1. niobium mononitride [P6̄m2, #187], Al diffusion via vacancies, on Nb's site, paired with a vacancy of Nb: PBEsol on r²SCAN geometries (remark: the same calculation in r2SCAN missed its lab check) activation energy of diffusion at a fixed vacancy concentration 2.38 eV
2. otherwise H-saturated Si(001)(2×1), reaction Si3H8(g) → Si2H5* + SiH3* (dissociative adsorption) at the two atoms of one dimer (bare Ge and bare Ge), 2.36 nm² cell: ωB97M-V//r²SCAN+rVV10 (remark: r2SCAN+rVV10 missed its lab check on barriers) activation barrier (from the adsorbed state) 0.37 eV, transition-state energy (relative to the separated reactants) -0.32 eV, reverse barrier 2.20 eV, overall barrier (largest rise from any state to a later one) 0.37 eV
3. IGZO [R3m, #160], Sb incorporated on the In sublattice (Sb_In), with the pure elements as reservoirs: r²SCAN with HSE06 band edges (remark: not checked against measurements) formation energy with Fermi level in mid gap -0.39 eV, most stable charge with Fermi level in mid gap 2 e
4. non-crystalline In-Ga oxide of metal composition In:Ga = 1:1, In atom (neighbours O at 2.00, 2.04, 2.23 and 2.39 Å; H at 1.81 Å; nearest metal Ga at 3.26 Å; 1.63 Å from the defect) at an O vacancy holding one H (charge -1; as H on metal; the missing O was bonded to 3 In; nearest metals In at 1.6 Å, In at 2.1 Å, Ga at 3.1 Å, In at 3.5 Å and In at 3.6 Å): HSE06 ΔSCF on r²SCAN geometries (remark: not checked against measurements; a learned potential made the glass; it may ionize in a larger cell; metals trap two of the electrons, and in HSE06 such forms are almost never as stable as charge +1; without the cell's charged background, about 0.2 eV higher per unit of positive charge) core-level In 3d binding-energy shift (relative to its element's mean in the defect-free film) 0.00 eV